1. antiperovskite Ca3NSb, -1.6% uniaxial strain along [001]: RPBE direction-averaged hole mass m_h (harmonic mean) 0.176 m0, strain-induced change in total energy 2.118 meV per atom, uniaxial normal stress (compression negative) -1.832 GPa
2. rock-salt NaBr in Fm-3m, -1.5% biaxial strain in the (110) plane, other dimensions held: r²SCAN direction-averaged hole mass m_h (harmonic mean) 1.092 m0, strain-induced change in total energy 1.896 meV per atom, average of the two in-plane principal stresses (tension taken as positive) -0.846 GPa
3. RbBiS2 in R-3m, no. 166: r²SCAN (remark: doubtful) direction-averaged hole mass m_h (harmonic mean) 0.898 m0
4. cubic gallium mononitride: PBEsol direction-averaged hole mass m_h (harmonic mean) 0.353 m0, highest Γ-point phonon frequency of the simulation cell 668.7 cm-1; vs experiment: GaN (zincblende, wurtzite): hole mass 0.6 m_e (300 K)